r²SCAN+rVV10 run on Rh3InSnSe2 (R-3m) finished: B_0 = 118 GPa
r²SCAN+rVV10 run on Hf2VTe2 (I4/mmm) finished: B_0 = 53 GPa
r2SCAN meta-GGA run on tetragonal Hf2Zr6Pd3Ag (P4/mmm, tetragonal) finished: B_0 = 126 GPa
r2SCAN meta-GGA run on tetragonal Nb5Cu4Si4 (I4/m, tetragonal) finished: B_0 = 194 GPa
r2SCAN meta-GGA run on hexagonal Mg3BN3 finished: B_0 = 108 GPa
r2SCAN meta-GGA run on trigonal ScGeO3 (P-31m, trigonal) finished: B_0 = 121 GPa
r2SCAN meta-GGA run on post-perovskite CaPtO3 finished: B_0 = 170 GPa
r²SCAN+rVV10 run on trigonal Tl2S (P-3m1, trigonal) finished: B_0 = 21 GPa
r2SCAN meta-GGA run on Ba24CrZr5O36 (P-1) finished: B_0 = 83 GPa
r2SCAN meta-GGA run on Mg6CdIn (P-6m2) finished: B_0 = 45 GPa
GGA-PBEsol run on tetragonal HfZr4N4 (I4/m, tetragonal) finished: B_0 = 228 GPa
r2SCAN meta-GGA run on Ca3Pt2Cu (Pnma) finished: B_0 = 55 GPa